Task: estimate the r2SCAN meta-GGA result for tetragonal rutile SnO2.
Answer: computed minimum direct band gap 1.343 eV
Experiment gives it a band gap of 3.6 eV (bulk).

Q: What does r2SCAN meta-GGA give for TlCoTiF7 (space group Cmcm)?
A: The maximum site-projected spin moment is 2.770 Bohr magnetons.

Task: estimate the mBJ result for In5GaN6 (space group Pm).
Answer: computed minimum direct band gap 0.714 eV

Task: estimate the LAK result for NiFe9 (space group P-6m2).
Answer: net magnetic moment μ 2.53 μ_B/atom
In experiments on Fe0.9Ni0.1 (alloy, Im-3m), the saturation moment per atom is 2.26 μB.

Q: What does DFT-LDA give for a nanosheet of ordered Sn0.5Ge0.5S?
A: The computed band gap E_g is 0.95 eV.

Q: What does DFT (PBEsol) give for Au2ZnO4 (space group I41/amd)?
A: The bulk modulus is 79 GPa.

Task: estimate the vdW-DF result for B2NP (space group P-6m2) (remark: without LO-TO splitting).
Answer: highest-frequency Γ mode without LO–TO splitting 1306 cm-1

Task: estimate the SevenNet-l3i5 (machine-learned potential) result for ordered Cd0.5Zn0.5MnTe2 (space group R3m) (+1.6% uniaxial strain along [11-20], other dimensions held).
Answer: E_strained − E_unstrained 1.374 meV/atom and σ_uniaxial (tensile > 0) 0.844 GPa

Q: What does DFT (PBE) give for CsInTe3 (space group P2_1/c) (remark: doubtful: it includes the strain energy of another functional's geometry)?
A: The formation energy is -0.56 eV atom⁻¹.

Q: What does DFT (PBEsol) give for KVOTe (space group Pmm2)?
A: The ρ_calc is 3.830 g/cm^3, the mean nearest-neighbor separation is 2.285 angstrom, the unit-cell parameter a is 3.364 angstrom, the b lattice parameter is 4.896 angstrom, the lattice parameter c is 6.151 angstrom and the mean bond length between the Te site and its 2 nearest neighbours is 2.697 angstrom.

Q: What does DFT-LDA give for ordered Sr0.5Ba0.5HfO3 (space group P4/mmm) (-1.5% uniaxial strain along [110])?
A: The unit-cell parameter a is 4.073 angstrom, the lattice parameter c is 8.195 angstrom, the ρ_calc is 8.284 g/cm^3, the mean nearest-neighbor separation is 2.199 angstrom, the shortest bond length from Sr to its first coordination sphere is 2.849 angstrom and the largest Sr–ligand distance in the first coordination shell is 2.910 angstrom.

Q: What does DFT (PBE) give for HfTa (space group Cmmm) (+4.5% shear strain between [001] and [010])?
A: The DOS within ~0.2 eV of E_F is 1.695 states/eV per atom, the Fermi-surface average of v_F is 4.010 10⁵ m/s, the E_strained − E_unstrained is 1.557 meV/atom and the τ is 0.486 GPa.

Q: What does LAK give for TiNb6N7 (space group R-3m)?
A: The DOS within ~0.4 eV of E_F is 0.500 states/eV per atom.

Task: estimate the DFT (PBEsol) result for Pb2ZrHfO6 (space group Pmm2).
Answer: formation energy -2.54 eV atom⁻¹

Q: What does DFT (PBEsol) give for Ti2CoAl (space group P4/mmm) (remark: doubtful: it includes the strain energy of another functional's geometry)?
A: The formation energy is -0.36 eV atom⁻¹.

Task: estimate the DFT (PBEsol) result for MgLa2ZrO6 (space group P21/c) (+0.75% uniaxial strain along [100]).
Answer: unit-cell parameter a 5.678 angstrom, b lattice parameter 5.747 angstrom, lattice parameter c 9.802 angstrom, ρ_calc 6.210 g/cm^3, mean nearest-neighbor separation 2.146 angstrom and shortest bond length from Zr to its first coordination sphere 2.083 angstrom